Simulation summary

Task: estimate the PBEsol result for Sc2GeO4 (space group Fd-3m, No. 227) (at 16 GPa).
Answer: atomic volume 11.7 Å³/atom

Task: estimate the r2SCAN result for La3Ag3Si2Ge (space group P-62m, No. 189) (remark: without LO-TO splitting).
Answer: top zone-centre optical mode 247 cm⁻¹

Q: What does PBEsol give for Nb5Mn (space group P4/mmm, No. 123)?
A: The density of electronic states g(E) within roughly 0.2 eV on either side of the Fermi level is 0.933 states/eV per atom.

Task: estimate the PBEsol result for Li6WO6 (space group R-3, No. 148) (in the unit cell of Li6UO6).
Answer: average electronic part of the relative permittivity 3.217, direction-averaged n(0) 1.794 and birefringence Δn (ne − no) -0.057